First-principles data

At the HSE06 on r²SCAN geometries level, an O atom (bonded to 3 Ga at 1.87 to 1.95 Å) in amorphous In-Ga-Zn oxide (In:Ga:Zn = 2:3:1) (defect-free, quenched sample 4) (remark: such values missed their lab check; a learned potential made the glass) shows a quadrupole coupling C_Q of ¹⁷O of 5.87 MHz.

At the LAK on r²SCAN geometries level, an O atom (bonded to 2 Ga and 1 Zn; to 2 Ga and 2 Zn without the defect; 2.52 Å from the defect) at interstitial H (charge -1; as H on metal; nearest metals Ga at 1.6 Å, Zn at 1.8 Å, Ga at 3.0 Å, Ga at 3.1 Å and Ga at 3.2 Å) in non-crystalline Ga-Zn oxide of metal composition Ga:Zn = 2:1 (remark: such values missed their lab check; a learned potential made the glass; usually not the lowest form at this charge; includes a lasting rearrangement of the glass) shows a quadrupole coupling C_Q of ¹⁷O of 3.47 MHz.

At the r²SCAN level, an O atom (bonded to 2 Ga and 1 Zn at 1.84 to 2.03 Å) in amorphous Ga-Zn oxide (Ga:Zn = 5:1) (defect-free, quenched sample 7) (remark: such values missed their lab check; a learned potential made the glass) shows a quadrupole coupling C_Q of ¹⁷O of -5.48 MHz and a field-gradient asymmetry η of 0.72.

According to r²SCAN, an O atom (bonded to 4 In; 2.45 Å from the defect) at interstitial H (charge +1; as a hydroxyl; nearest metals In at 2.5 Å, In at 2.6 Å, In at 2.7 Å, In at 2.8 Å and In at 3.2 Å) in non-crystalline In-Zn oxide of metal composition In:Zn = 5:1 (remark: such values missed their lab check; a learned potential made the glass; the sign means little, as η is near 1) has a quadrupole coupling C_Q of ¹⁷O of -1.71 MHz and a field-gradient asymmetry η of 0.92.